Simulation summary

With DD-r2SCAN, we obtain for a fluorine interstitial paired with a missing indium atom in bixbyite indium oxide (on the In site with 6 O neighbours at a mean 2.19 Å, net spin 2 μB at charge 0 and 1 μB at charge -1) (remark: the same atoms are lower as another defect; one charge is never the lowest (negative U); the host also self-traps holes; such values missed their lab check) a vertical PL energy, valence band hole captured by the defect at q = -1 of 1.01 eV.
With optB88-vdW//rev-vdW-DF2, we obtain for the reaction Ru(C2H5)Cp(CO)2* + O* → Ru(C2H5)(CO)2* + cyclo[CH(O)CHCHCHCH]* on Ru(0001) precovered with 5.0 O per nm² (1.59 nm² cell) (remark: the same calculation in rev-vdW-DF2 missed its lab check on clean surfaces' barriers; the barrier may be too high, as the path starts above the reactants' lowest state; only an estimate, as no saddle converged; the clean surface's cell may differ in width; the clean surface's value is doubtful) a ΔΔE_TS (covered − clean, each vs. gas phase) of 1.24 eV.